When near-interfacial O_i defect in an a-HfO<sub>2</sub>/a-In<sub>2</sub>O<sub>3</sub> stack (1.1 Å into the amorphous In2O3 from interface 2, bonded to 2 In + 1 O at charge +2, bonded to 1 Hf + 3 In at charge -2) is calculated with TASK (remark: one site in one model; a metastable level in HSE06; the glass itself may hold the carrier; includes a wider rearrangement of the stack; the defect moves or rebonds away from this site; not converged with the cell's size; its depth differs with its charge; the same calculation in HSE06 missed its lab check), the +2/+1 trap level above the valence band edge of amorphous In<sub>2</sub>O<sub>3</sub> is 1.14 eV and the +1/0 trap level above the valence band edge of amorphous In<sub>2</sub>O<sub>3</sub> is 0.77 eV.